Calculated properties

When the intermediate in the aqueous oxidation of the Si-Si bond of Si(SiH3)2F-SiH3 (a cluster model of silicon) by H2SO5 (3 further explicit waters, etchant at 1 mol/L, its parts already together, multistep oxidation; at this point: adduct) is calculated with B3LYP-D4/C-PCM, the Si-Si distance (bond to the leaving group) is 2.372 Å, the Si-O distance (new bond) is 1.884 Å and the angle between the new bond and the bond to the leaving group is 81 degrees.
When the first intermediate in the aqueous cleavage of the Si-Si bond of SiF3-Si(SiH3)(GeH3)2 (a cluster model of SiGe) by HF2⁻ (3 further explicit waters, etchant at 1 mol/L, associative path; at this point: adduct) is calculated with B3LYP-D4/C-PCM, the Si-Si distance (bond to the leaving group) is 2.345 Å.
We ran B3LYP-D4/C-PCM on the first transition state in the aqueous oxidation of the Si-Si bond of Si(OH)3-Si(SiH3)(GeH3)2 (a cluster model of SiGe) by peracetic acid (3 further explicit waters, etchant at 1 mol/L, multistep oxidation; at this point: Si-O forms and H transfer) and found that its Si-Si distance (bond to the leaving group) is 2.341 Å, its magnitude of the imaginary frequency is 494 cm-1, its Si-O distance (forming bond) is 2.185 Å and its angle between the forming bond and the bond to the leaving group is 85 degrees.
When the first intermediate in the aqueous oxidation of the Si-Si bond of SiF3-SiH3 (a cluster model of silicon) by H2O2 with NH3 (3 further explicit waters, etchant at 1 mol/L, its parts already together, multistep oxidation; at this point: adduct) is calculated with B3LYP-D4/C-PCM, the Si-Si distance (bond to the leaving group) is 2.342 Å, the Si-O distance (new bond) is 1.931 Å and the angle between the new bond and the bond to the leaving group is 88 degrees.
We ran B3LYP-D4/C-PCM on the fourth intermediate in the aqueous cleavage of the Si-Si bond of SiF3-SiF3 (a cluster model of silicon) by F⁻ (3 further explicit waters, etchant at 1 mol/L, associative path; at this point: with the bond broken and a new group on the center) and found that its Si-Si distance (bond to the leaving group) is 5.443 Å, its Si-O distance (new bond) is 1.677 Å and its angle between the new bond and the bond to the leaving group is 59 degrees.
We ran B3LYP-D4/C-PCM on the second transition state in the aqueous oxidation of the Si-Si bond of Si(OH)-Si at a corner of a ten-atom cage cut from silicon and capped with H, as on a (111) face (a cluster model of silicon) by H2O2 with HCl (3 further explicit waters, etchant at 1 mol/L, its parts already together, multistep oxidation; at this point: Si-O forms, Si-Si breaks, O-O breaks and H transfer) and found that its Si-Si distance (bond to the leaving group) is 2.434 Å and its magnitude of the imaginary frequency is 434 cm-1.
When the third transition state in the aqueous oxidation of the Si-Si bond of SiF3-SiH2F (a cluster model of silicon) by H2O2 (3 further explicit waters, etchant at 1 mol/L, multistep oxidation; at this point: 2 Si-O bonds form, Si-Si breaks, O-O breaks and H transfer) is calculated with B3LYP-D4/C-PCM, the Si-Si distance (bond to the leaving group) is 2.498 Å, the magnitude of the imaginary frequency is 370 cm-1, the Si-O distance (forming bond) is 2.356 Å and the angle between the forming bond and the bond to the leaving group is 41 degrees.
When the second transition state in the aqueous cleavage of the Si-Si bond of SiH(OH)-Si on an edge of a ten-atom cage cut from silicon and capped with H, as on a (100) face (a cluster model of silicon) by HF2⁻ with NH4⁺ (3 further explicit waters, etchant at 1 mol/L, its parts already together, associative path; at this point: Si-Si breaks) is calculated with B3LYP-D4/C-PCM, the Si-Si distance (bond to the leaving group) is 3.615 Å and the magnitude of the imaginary frequency is 49 cm-1.
When the Si(SiH3)(OH)2-SiH3 silicon model cluster at the second transition state of aqueous H2O2 oxidation of its Si-Si bond (2 further explicit waters, etchant at 1 mol/L, multistep oxidation; at this point: H transfer) is calculated with B3LYP-D4/C-PCM, the Si-Si distance (bond to the leaving group) is 2.372 Å and the magnitude of the imaginary frequency is 522 cm-1.
We ran B3LYP-D4/C-PCM on the first transition state in the aqueous oxidation of the Si-Si bond of SiF3-Si(SiH3)2GeH3 (a cluster model of SiGe) by H2O2 (3 further explicit waters, etchant at 1 mol/L, multistep oxidation; at this point: Si-O forms and H transfer) and found that its Si-Si distance (bond to the leaving group) is 2.354 Å, its magnitude of the imaginary frequency is 514 cm-1, its Si-O distance (forming bond) is 1.913 Å and its angle between the forming bond and the bond to the leaving group is 87 degrees.
When the first intermediate in the aqueous cleavage of the Si-Si bond of SiH(OH)2-SiH3 (a cluster model of silicon) by HF2⁻ with NH4⁺ (3 further explicit waters, etchant at 1 mol/L, its parts already together, associative path; at this point: adduct) is calculated with B3LYP-D4/C-PCM, the Si-Si distance (bond to the leaving group) is 2.362 Å, the Si-F distance (new bond) is 1.791 Å and the angle between the new bond and the bond to the leaving group is 87 degrees.
We ran B3LYP-D4/C-PCM on the intermediate in the aqueous cleavage of the Si-Si bond of SiH(SiH3)2-SiH3 (a cluster model of silicon) by HF (4 further explicit waters, etchant at 1 mol/L, associative path; at this point: adduct) and found that its Si-Si distance (bond to the leaving group) is 2.470 Å, its Si-F distance (new bond) is 1.924 Å and its angle between the new bond and the bond to the leaving group is 177 degrees.